{"formula": "LiCuIn2S4", "sg": "I-4", "xc": "HSE06", "calculated Eg (direct) [eV]": 2.03}
{"formula": "MgCdSn2P4", "sg": "I-4", "xc": "HSEsol", "calculated Eg (direct) [eV]": 1.72, "calculated E_gap with SO coupling [eV]": 1.70, "D_calc [g cm⁻³]": 4.20, "decomposition energy ΔEd (compound minus competing phases) [meV atom⁻¹]": 6}
{"formula": "Sr3Sc4O9", "sg": "R3", "xc": "HSE06", "calculated Eg (direct) [eV]": 5.40}
{"formula": "Cs2BaO2", "sg": "R-3m", "xc": "HSE06", "calculated Eg (direct) [eV]": 2.85}
{"formula": "Ca6Sn2O", "sg": "Fm-3m", "xc": "HSE06", "calculated Eg (direct) [eV]": 0.79, "calculated E_gap with SO coupling [eV]": 0.64}
{"formula": "GeTa2Te4", "sg": "P21/c", "xc": "HSE06", "calculated Eg (direct) [eV]": 0.49, "calculated E_gap with SO coupling [eV]": 0.00}
{"formula": "CsNdMgTe3", "sg": "Cmcm", "xc": "HSE06", "remark": "4f levels left out", "calculated Eg (direct) [eV]": 2.38, "calculated E_gap with SO coupling [eV]": 1.98}
{"formula": "Gd5Si3O12N", "sg": "P63/m", "xc": "HSE06", "calculated Eg (direct) [eV]": 3.39}
{"formula": "Mg3Zn2O5", "sg": "C2/m", "xc": "HSE06", "calculated Eg (direct) [eV]": 4.83}
{"formula": "GaBAs2", "sg": "I-42d", "xc": "HSE06", "calculated Eg (direct) [eV]": 1.63, "calculated E_gap with SO coupling [eV]": 1.39}
{"formula": "Na2Tl4Sr9O12", "sg": "C2/m", "xc": "r2SCAN+rVV10", "calculated Eg (direct) [eV]": 2.14}
{"formula": "Cd3ZnTe2Se2", "sg": "Pmn21", "xc": "HSE06", "calculated Eg (direct) [eV]": 1.50, "calculated E_gap with SO coupling [eV]": 1.32}